r²SCAN+rVV10 run on Zn3Te [P4/mmm] finished: net magnetic moment = 0.00 μB/atom
r²SCAN+D4 run on NbTe4I [#15] finished: net magnetic moment = 0.00 μB/atom
r2SCAN meta-GGA run on PtB (platinum monoboride) [#166] finished: net magnetic moment = 0.00 μB/atom
DFT (PBEsol) run on Zr2SiH [#140] finished: net magnetic moment = 0.00 μB/atom
DFT (PBE) run on Ca2NiB2N2 [P-4m2] finished: net magnetic moment = 0.00 μB/atom
r2SCAN meta-GGA run on KNbSiO5 [#44] finished: net magnetic moment = 0.00 μB/atom
r2SCAN meta-GGA run on SeCl4 (selenium tetrachloride) [#141] finished: net magnetic moment = 0.00 μB/atom
r2SCAN meta-GGA run on SrZrPt [#216] (remark: the magnetic order is undecided) finished: net magnetic moment = 0.00 μB/atom
r2SCAN meta-GGA run on MgHg2ZnS4 [#17] finished: net magnetic moment = 0.00 μB/atom
r2SCAN meta-GGA run on NaNbSeS [P3m1] finished: net magnetic moment = 0.00 μB/atom
DFT (PBEsol) run on ZnAl2S4 [I-4] finished: net magnetic moment = 0.00 μB/atom
r2SCAN meta-GGA run on Ac3Pt5 [#189] finished: net magnetic moment = 0.00 μB/atom
HSE06 hybrid DFT run on ZnPtTeO6 [#149] finished: net magnetic moment = 0.00 μB/atom
HSE06+D3 run on PbSnI4 [P21/m] finished: net magnetic moment = 0.00 μB/atom
r2SCAN meta-GGA run on Cu2ZnSiSe4 [I-42m] finished: net magnetic moment = 0.00 μB/atom
r²SCAN+rVV10 run on Ca2CuO3 (dicalcium cuprate) [#71] finished: net magnetic moment = 0.00 μB/atom
r2SCAN meta-GGA run on PdAuBi2 [P-3m1] finished: net magnetic moment = 0.00 μB/atom
r²SCAN+rVV10 run on RhAsO [#29] finished: net magnetic moment = 0.00 μB/atom
r²SCAN+rVV10 run on Pb3LaO4Cl [#107] finished: net magnetic moment = 0.00 μB/atom
HSE06+D3 run on ZrCl4 (zirconium tetrachloride) [#29] finished: net magnetic moment = 0.00 μB/atom
r2SCAN meta-GGA run on PdZr3S6 [#157] finished: net magnetic moment = 0.00 μB/atom
r²SCAN+rVV10 run on YAlC [#63] finished: net magnetic moment = 0.00 μB/atom
r²SCAN+rVV10 run on LiTaN2 [#141] finished: net magnetic moment = 0.00 μB/atom
r2SCAN meta-GGA run on Li3GaF6 [Cm] finished: net magnetic moment = 0.00 μB/atom